DFT results

Mg3GaAlN4 in Cc was studied in DFT-PBEsol, where its lattice parameter a equals 9.997 angstrom, its lattice constant b equals 7.253 angstrom and its length of lattice vector c equals 5.496 angstrom.

The (110) surface plane of Pb2CdSnTe4 in P4mm (t_film = 15.8 Å) was studied in DFT-PBEsol, where its calculated energy band gap equals 0.0 eV.

MnNi6In in P4/mmm was studied in SevenNet-0 (machine-learned potential), where its volume per atom equals 12 A^3/atom.

Within GAM, the (001) surface plane of Zr3CoSi2 in Pnma (t_film = 10.3 Å) (remark: doubtful: it includes the strain energy of another functional's geometry) is found to have a surface formation energy of 1.9 J m⁻².

The (110) surface of CsAuTe2Se in C2/c (11.6 Å film) was studied in hybrid DFT (HSE06), where its surface formation energy equals 0.2 J m⁻².

A neutral Ag vacancy defect (Vac_{Ag}) (site 8 of 8) in AuAg12In2Sn in P4mm (32-atom simulation cell) was studied in DFT (r2SCAN), where its average nearest-neighbor outward relaxation at the defect site equals -0.030 angstrom and its maximum host-atom displacement Δr_max equals 0.052 angstrom.

Within DFT (LDA), the (001) surface of TaIrSi in Pnma (3.6 Å film) is found to have a density of electronic states g(E) within roughly 0.2 eV on either side of the Fermi level of 1.037 states/eV per atom.

Within DFT (r2SCAN), Ca2AgBiS4 in P2/m is found to have a volume per atom of 23 A^3/atom.

The (010) surface of Ag2HgGeSeTe3 in Cm (13.3 Å film) was studied in DFT (r2SCAN), where its mean NN distance equals 2.566 angstrom, its separation of the film's two opposite outermost atomic planes equals 13.31 angstrom and its closest atom–atom distance equals 2.383 angstrom.

A neutral Sc vacancy defect (Vac_{Sc}) (site 2 of 4) in Sc3ZrO in Cm (30 atoms per supercell, pure elements as reference) was studied in PET-OMAD-S (machine-learned potential), where its formation enthalpy equals 2.1 eV.

A neutral O interstitial (O_{i}) in Nb3Cu in P4/nmm (32-atom simulation cell) was studied in DFT-PBEsol, where its density of electronic states g(E) within roughly 0.4 eV on either side of the Fermi level equals 0.754 states/eV per atom.

Within hybrid DFT (HSE06), MgScAu2Si2 in P-6m2 is found to have a density of electronic states g(E) within roughly 0.2 eV on either side of the Fermi level of 0.263 states/eV per atom.

A Ni-for-Ga substitution (Ni_{Ga}) in gallium antimonide-I (1-in-16 replacement) was studied in hybrid DFT (HSE06) (remark: doubtful: the k-mesh, or the interpolation on it, may be too coarse), where its net magnetic moment of the simulation cell (spin only) equals 1 Bohr magnetons.

Ta8NiPt3 in P422 was studied in vdW-DF-cx, where its E_f equals -0.4 eV/atom.

Within hybrid DFT (HSE06), the (100) surface plane of HfGeSe in P4/nmm (t_film = 11.1 Å) is found to have an IP of 4.4 eV.

The (010) surface plane of double perovskite Y2CoMnO6 (t_film = 8.3 Å) was studied in DFT (r2SCAN), where its density of electronic states g(E) within roughly 0.2 eV on either side of the Fermi level equals 0.249 states/eV per atom, its near-EF spin polarization equals -47.62 % and its max. atomic spin moment ms equals 3.167 Bohr magnetons.

A Ga-for-Sn substitution (Ga_{Sn}) in D019 Ni3Sn (1-in-6 replacement) was studied in DFT (r2SCAN), where its lattice parameter a equals 5.212 angstrom, its length of lattice vector c equals 4.181 angstrom, its average distance from the impurity site to the 12 nearest atoms equals 2.564 angstrom and its volumetric strain based on volume per atom equals -1.901 %.

Within DFT (LDA), the (110) surface of RbHgF2Br in P21/m (11.7 Å film) (remark: doubtful: it includes the strain energy of another functional's geometry) is found to have a surface formation energy of 0.2 J m⁻².

Within OFR2, TaPt4 in I4/m is found to have a density of electronic states g(E) within roughly 0.2 eV on either side of the Fermi level of 1.036 states/eV per atom.

Within DFT (r2SCAN), Rb2CuTaSe4 in Fddd is found to have an E_f of -1.1 eV/atom.

Within r2SCAN+D3(BJ), InGaSeTe in P63mc is found to have a lattice parameter a of 4.046 angstrom and a length of lattice vector c of 17.07 angstrom.

A 2D form of Ti2Sn3S4Se6 in Cm (number of layers: 1) was studied in r2SCAN+D3(BJ), where its cleaving energy equals 0.3 J m⁻².

Within EAM (force field), MoCo3Al2 in P4/mmm (remark: doubtful: it relaxed to a cell whose proportions differ from the given one's by over 8%) is found to have a volume per atom of 14 A^3/atom.

A neutral Ga vacancy defect (Vac_{Ga}) in CaAg3Ga2 in P6/mmm (36-atom simulation cell) was studied in optB88-vdW, where its density of electronic states g(E) within roughly 0.4 eV on either side of the Fermi level equals 0.402 states/eV per atom.

The (100) surface plane of eta-AuSn4 in Ccce (t_film = 9.8 Å) was studied in DFT (r2SCAN), where its mean NN distance equals 2.779 angstrom, its separation of the film's two opposite outermost atomic planes equals 9.001 angstrom and its closest atom–atom distance equals 2.763 angstrom.

A (10-10) thin film of Y3RhGa3Sn2 (ca. 12 Å thick, in the ordered crystal's own setting, outermost Sn sites occupied by Pb) was studied in SG4, where its calculated energy band gap equals 0.0 eV.

The (0001) surface of TiCo3 in R-3m (12.3 Å film) was studied in BEEF-vdW (remark: doubtful: it includes the strain energy of another functional's geometry), where its surface formation energy equals 2.3 J m⁻².

Rh5Pt in P4/mmm was studied in MS0, where its density of electronic states g(E) within roughly 0.2 eV on either side of the Fermi level equals 1.243 states/eV per atom.

Within DFT-PBEsol, a neutral Nb vacancy defect (Vac_{Nb}) in NbMoN in P4/nmm (24 atoms per supercell, pure elements as reference) is found to have a formation enthalpy of 3.5 eV.

A Mo-for-Ta substitution (Mo_{Ta}) in MgSc2TaN4 in P2/m (1-in-4 replacement) was studied in DFT (r2SCAN), where its density of electronic states g(E) within roughly 0.4 eV on either side of the Fermi level equals 0.166 states/eV per atom.

AuAl8 in I4/mmm was studied in SevenNet-l3i5 (machine-learned potential) (remark: without LO-TO splitting), where its maximum zone-center phonon frequency (no LO-TO splitting) equals 259 cm⁻¹.

Within hybrid DFT (HSE06), the (001) surface of V3Mo in Cmcm (4.3 Å film) (remark: doubtful: it includes the strain energy of another functional's geometry) is found to have a surface formation energy of 2.9 J m⁻².